{"formula": "a single Au adatom at a B step (with a triangular microfacet) of Zr(0001)", "xc": "transition-state theory on PBEsol", "remark": "the same calculation in r2SCAN+rVV10 missed its lab check on barriers; only a scale, as the barrier is under 3 kT", "Γ_hop per path on the terrace at 250 °C [s⁻¹]": 1.3e+11, "Γ_hop per path on the terrace at 400 °C [s⁻¹]": 2.2e+11}
{"formula": "single adatom of Mo at a step of type A (square microfacet) on Al(111)", "xc": "transition-state theory on r²SCAN+rVV10", "remark": "this method missed its lab check on barriers; the adatom is metastable, as it's lower once it enters or rearranges the surface; only a scale, as the barrier is under 3 kT", "Γ_hop per path on the terrace at 250 °C [s⁻¹]": 2.2e+11, "Γ_hop per path on the terrace at 400 °C [s⁻¹]": 4.1e+11}
{"formula": "a single Pt adatom at a close-packed step of V(110)", "xc": "transition-state theory on RPBE with PBEsol's prefactor", "remark": "the same calculation in r2SCAN+rVV10 missed its lab check on barriers; the program warned about an electronic state", "Γ_hop per path on the terrace at 25 °C [s⁻¹]": 82000, "Γ_hop per path on the terrace at 100 °C [s⁻¹]": 2.3e+06, "Γ_hop per path on the terrace at 250 °C [s⁻¹]": 1e+08, "Γ_hop per path on the terrace at 400 °C [s⁻¹]": 8.6e+08}
{"formula": "single adatom of Ta at a step of type A (square microfacet) on Re(0001)", "xc": "transition-state theory on r²SCAN+rVV10", "remark": "this method missed its lab check on barriers", "Γ_hop per path on the terrace at 25 °C [s⁻¹]": 3.7e+06, "Γ_hop per path on the terrace at 100 °C [s⁻¹]": 5.3e+07, "Γ_hop per path on the terrace at 250 °C [s⁻¹]": 1.1e+09, "Γ_hop per path on the terrace at 400 °C [s⁻¹]": 5.8e+09}